First-principles data

the reaction Ir(C2H4)* → Ir* + C2H4* on Ir(111) precovered with 3.9 I per nm², 1.03 nm² cell; rev-vdW-DF2 (remark: this method missed its lab check on clean surfaces' barriers; DFT didn't follow the whole path); activation barrier from the adsorbed reactant: 1.24 eV; reverse activation barrier from the separately adsorbed products: 0.73 eV
splitting of chemisorbed AlBrCl into adsorbed AlCl and a bromine adatom on Al-terminated Al3Ti(110); RPBE//rev-vdW-DF2; activation barrier from the adsorbed reactant: 0.26 eV
splitting of chemisorbed SiHF into adsorbed SiH and a fluorine adatom on Si-terminated Mo5Si3(110); optB88-vdW//rev-vdW-DF2 (remark: the same calculation in rev-vdW-DF2 missed its lab check); activation barrier from the adsorbed reactant: 0.83 eV
CH3C(C)CCH2* → CH3C(C)CCH* + H* on Ru(0001); optB88-vdW//rev-vdW-DF2 (remark: the same calculation in rev-vdW-DF2 missed its lab check); activation barrier from the adsorbed reactant: 0.48 eV
SiCl3OH* → SiCl2OH* + Cl* on the Si-terminated (10-11) surface of hexagonal MoSi2; RPBE//rev-vdW-DF2 (remark: the reactant is unbound in this method, so this means little); activation barrier from the adsorbed reactant: 1.12 eV
dissociation of adsorbed SiHCH3 into adsorbed SiCH3 and an adsorbed H atom on Ni-terminated δ-Ni2Si(100) (axes b < a < c); RPBE//rev-vdW-DF2; activation barrier from the adsorbed reactant: 0.27 eV
W(CH3)3(CH)* → W(CH3)2(CH)* + CH3* on W(110); RPBE//rev-vdW-DF2; activation barrier from the adsorbed reactant: 0.23 eV
reaction Al(acac)I2* → AlI2* + acac* on Al-terminated θ-CuAl2(001), acac: acetylacetonate; optB88-vdW//rev-vdW-DF2 (remark: the same calculation in rev-vdW-DF2 missed its lab check; an adsorbate has partly split; DFT didn't follow the whole path); activation barrier from the adsorbed reactant: 1.03 eV